HSE predicts that ScU3Cu8Si8 [I4mm] has a calculated band gap of 0.00 eV.

r²SCAN gives Zr3Pt4As4 [No. 121] an electron effective mass of 0.16 m_e.

LDA+U gives ZnCrSi4O10 [No. 130] a magnetic moment of 0.25 μB/atom.

BEEF-vdW gives MnPt3O8 [R-3m] a calculated band gap of 1.07 eV.

MS-B86bl gives Sn3Cu2AgS8 [No. 166] (lattice fixed to that of Ti3Cu2AgS8) a density of states within about 0.4 eV of the Fermi level of 0.280 states/eV per atom.

GGA-PBEsol predicts that W2AlC [P63/mmc] has a volume of 13.1 Å³/atom.

r²SCAN gives ordered Mg0.25Cd0.75Te [No. 221] a calculated band gap of 0.00 eV.

HSE gives Pb4S2SeTe [R-3m] (R-3m order with 20% unlike pairs) a calculated band gap of 0.83 eV.

r²SCAN gives Ir2NbVO8 [Pmmm] (remark: doubtful: the cell isn't fully relaxed) a volume of 10.8 Å³/atom.

PET-OMAD-S (machine-learned potential) gives Cd2PtSSe2 [No. 164] a formation energy of -0.35 eV/atom.

PET-OMat-S (machine-learned potential) predicts that Pt5AgSi [No. 123] has a bulk modulus of 196 GPa.

MACE-MPA-0 (machine-learned potential) predicts that Y6NbSe12 [No. 148] ((0001) plane strained biaxially by -3%) has a volume of 26.2 Å³/atom.

r²SCAN predicts that MgHg4STe4 [No. 119] (remark: doubtful: the gap is so narrow that the bands may be crossed or inverted) has a calculated band gap of 0.11 eV.

HISS predicts that TaPd2Ni [No. 139] has an elastic Debye temperature of 384.5 K.

GGA-PBEsol gives Pb3SeO6 [No. 148] a hole mass (harmonic mean over directions) of 0.968 m_e, a shear modulus (Hill average) of 26.55 GPa, a Young's modulus (Hill average) of 72.60 GPa, an elastic constant C11 of 128.7 GPa and an elastic constant C12 of 86.31 GPa.

HSE gives NbWCoCu [No. 25] a density of states within about 0.2 eV of the Fermi level of 0.481 states/eV per atom and a mean Fermi velocity of 5.049 10⁵ m/s.

vdW-DF-cx gives C10H24N2NiO6 [No. 5] (P = 4 GPa) a magnetic moment of 0.05 μB/atom.

TASK gives La2PdSb2 [No. 194] (P = 1.5 GPa) a density of states within about 0.2 eV of the Fermi level of 0.111 states/eV per atom.

PET-OMAD-S (machine-learned potential) predicts that Pd2AuTe6 [No. 162] has a bulk modulus of 73 GPa.

HSE predicts that CuPtAgAl [No. 216] (remark: doubtful: the cell is unstable against strain in DFT) has an elastic constant C11 of 127.1 GPa, an elastic constant C12 of 161.9 GPa and an elastic constant C44 of 52.32 GPa.

GGA-PBEsol predicts that Mn5Co6Cd [Cmmm] has a volume of 11.5 Å³/atom.

GGA-PBEsol gives Pt6Cu3AlIn2 [No. 12] a lowest optical phonon at the zone centre (negative if imaginary) of 58.95 cm⁻¹.

PBEsol+SOC predicts that CrAsSe [No. 29] (moments aligned ↑↑↓↓) has a largest spin moment on one atom of 2.832 μB, a largest orbital moment on one atom, in size of 0.010 μB and an energy relative to the parallel start of 62.12 meV per Cr atom.

SevenNet-l3i5 (machine-learned potential) predicts that SrCu3InTe4 [No. 40] has a bulk modulus of 37 GPa.